Simulation summary

HSE06 predicts that Cd2SeO in P-4m2, No. 115 has a computed band gap of 0.42 eV.
LDA gives CaHfZrIr2 in I-4m2, No. 119 (remark: doubtful: it includes the strain energy of another functional's geometry) an energy of mixing from CaHf2Ir2 and CaZr2Ir2 in the I4/mmm structure of 1.969 meV/atom.
r²SCAN gives BaSr3In4N4 in I4mm an energy of formation of -0.57 eV/atom.
rev-vdW-DF2 predicts that BaCa2Mg in Fm-3m, No. 225 has an energy of formation of -0.01 eV/atom.